Simulation summary

Pt₂Ni₃Al₅ intermetallic (No. 123), (110) surface plane, 8.3 Å slab
functional: HISS
computed electronic band gap: 0.0 eV

CaYPt4In2 (P-6m2), (11-20) surface, 6.8 Å film
functional: HSE12
remark: doubtful
density of states within about 0.2 eV of the Fermi energy: 0.294 states/eV per atom

Hf₃Co₄Ge₄ (hafnium cobalt germanide) (No. 71), neutral Cᵢ defect, 33-site supercell
functional: r²SCAN
density of states within about 0.4 eV of the Fermi energy: 0.570 states/eV per atom

Al3 As1 P2 (No. 4), Si_P defect (site 2 of 2), substitution level 1/16
functional: HSE06
computed largest energy gap near the Fermi level: 2.155 eV
computed gap between the highest occupied and lowest unoccupied levels: 0.000 eV

C3 Ge1 Hf4 (No. 194), neutral V_C defect (site 1 of 2), 48-site supercell
functional: r2SCAN-L
density of states within about 0.4 eV of the Fermi energy: 0.267 states/eV per atom

La3NPBi (P21/m), (010) surface, 8.6 Å film
functional: vdW-DF-cx
remark: doubtful: it includes the strain energy of another functional's geometry
γ_surf: 1.1 J/m²

ScZrNi₂ intermetallic (No. 225)
functional: r²SCAN
lattice parameter along the a axis: 6.346 Å

TiAuCuIn intermetallic (No. 216), (110) surface plane, 4.5 Å slab
functional: r²SCAN
average nearest-neighbor distance ⟨dNN⟩: 2.659 Å
slab thickness between the outermost nuclei: 2.706 Å
closest atom–atom distance: 2.548 Å

BaCo2S3 (Cmcm), I substituting for S (4-fold site), 1 in 12
functional: r2SCAN+rVV10
density of states within about 0.4 eV of the Fermi energy: 0.465 states/eV per atom
spin polarization ratio near the Fermi energy: -15.80 %
total magnetization of the cell: 17.06 μ_B
largest on-site spin moment: 2.061 μ_B

Mg5HfAu6 (C2/m)
functional: MACE-MPA-0 (machine-learned potential)
shear modulus (VRH average): 30.27 GPa
Hill-averaged Young's modulus: 80.24 GPa
Poisson's ratio (Hill): 0.325
aggregate compressional wave velocity VP: 3.242 km/s
speed of sound (shear waves, polycrystal): 1.650 km/s
Debye temperature ΘD from the average sound velocity: 208.4 K

potassium metaplumbate (No. 36), Bi_Pb defect, substitution level 1/6
functional: EV93
total magnetization of the cell: 1.002 μ_B
largest on-site spin moment: 0.161 μ_B

Hf₃Zn₂Pb intermetallic (No. 123)
functional: MACE-MPA-0 (machine-learned potential)
remark: doubtful: it relaxed to a cell whose proportions differ from the given one's by over 8%
second-order elastic constant C44: 38.24 GPa
Poisson's ratio (Hill): 0.371
aggregate compressional wave velocity VP: 3.382 km/s
speed of sound (shear waves, polycrystal): 1.533 km/s
Debye temperature ΘD from the average sound velocity: 189.9 K

TiCu₃ intermetallic (No. 221)
functional: r²SCAN
computed electronic band gap: 0.0 eV

Fe₃Co₄Ge₂ (iron cobalt germanide) (No. 164)
functional: r2SCAN+rVV10
density of states within about 0.4 eV of the Fermi energy: 0.383 states/eV per atom
spin polarization ratio near the Fermi energy: -19.23 %
largest on-site spin moment: 3.092 μ_B

beta-SrCN2 (R-3m)
functional: HISS
computed direct band gap: 5.891 eV

Al3 Co1 Ir2 Rh3 Ti3 (No. 44)
functional: r²SCAN
mean bond length at the Co site for 12-fold coordination: 2.688 Å

Ca2MnPd7P3 (I-4m2), neutral P interstitial, 26-atom cell, from the pure elements
functional: r²SCAN
remark: doubtful: it includes the strain energy of another functional's geometry
defect formation energy: 1.0 eV

TiMoCu intermetallic (No. 129)
functional: r²SCAN
lattice parameter along the a axis: 3.136 Å
c: 8.834 Å
density: 7.928 g/cm3
average nearest-neighbor distance ⟨dNN⟩: 2.624 Å
closest atom–atom distance: 2.552 Å

Mg1 P4 Si2 Zn1 (No. 82), Au_Mg defect, substitution level 1/5
functional: HSE06
computed largest energy gap near the Fermi level: 1.028 eV
computed gap between the highest occupied and lowest unoccupied levels: 0.288 eV
total magnetization of the cell: 1 μ_B
largest on-site spin moment: 0.172 μ_B

RhCo3 (P4/mmm)
functional: GGA-PBEsol
speed of sound (shear waves, polycrystal): 3.344 km/s
Debye temperature ΘD from the average sound velocity: 494.6 K

O8 Si3 Zn2 (No. 12), neutral V_O defect (next to 1 Si), relative to the pure elements, supercell of 39 atoms
functional: GGA-PBEsol
defect formation energy: 4.0 eV

Hg1 Se1 Te4 Zn4 (No. 1)
functional: PET-OMat-S+D3(BJ) (machine-learned potential)
shear modulus (VRH average): 20.55 GPa
Hill-averaged Young's modulus: 53.97 GPa
maximum phonon frequency at Γ (simulation cell): 208.1 cm^-1
formation energy referenced to the I4̄ phases of Zn₅SeTe₄ and Hg₅SeTe₄: 4.040 meV atom⁻¹
Poisson's ratio (Hill): 0.313
aggregate compressional wave velocity VP: 3.496 km/s

Ag2 Cd1 Ge1 Se2 Te2 (No. 5), Cu_Ag defect, substitution level 1/8
functional: r²SCAN
computed largest energy gap near the Fermi level: 0.233 eV
computed gap between the highest occupied and lowest unoccupied levels: 0.233 eV

MoW₄Al intermetallic (No. 12)
functional: EAM (force field)
V/N: 16 Å³ per atom